monoclinic ordered Si0.5Ge0.125Sn0.375 (#8) ((001)-plane biaxial strain: -3%) was studied in PBEsol, where its density of states within about 0.2 eV of the Fermi level equals 0.189 states/eV per atom, its energy relative to the unstrained cell equals 14.94 meV/atom and its mean in-plane stress, positive in tension equals -3.208 GPa.